DFT results

crystal & system & theory & remark & axial ⁹¹Zr hyperfine coupling b (A∥ = a + 2b) [MHz] \\
\hline
baddeleyite (ZrO₂) & Zr-site La complexed with a missing O atom (La_Zr–V_O), charge -2, spin 1/2, on the O site with 3 Zr at a mean 2.09 Å, about C1 symmetry, nucleus: Zr with 7 O at 2.06 to 2.26 Å, 3.55 Å from the atom with the most spin & DD-PBE0 on HSE06 geometries & hardly checked against measurements for such a metal; the orbital term is left out, and may be large; the isotropic part lacks core polarization & -0.72 \\